{"compound": "trigonal SnIn4Te7", "space_group": "P-3m1", "method": "DFT (r2SCAN)", "density of states within about 0.4 eV of the Fermi energy [states/eV per atom]": 0.290}
{"compound": "AlZrZnSn", "space_group": "Pmmm", "method": "DFT (r2SCAN)", "formation energy per atom [eV/atom]": -0.31}
{"compound": "trigonal HfNb5C3N3", "space_group": "P3m1", "method": "HSE03+SOC", "calculated electronic band gap [eV]": 0.00}
{"compound": "trigonal Ga3AlP2As2", "space_group": "P3m1", "method": "WC", "average volume per atom [Å³/atom]": 21.8}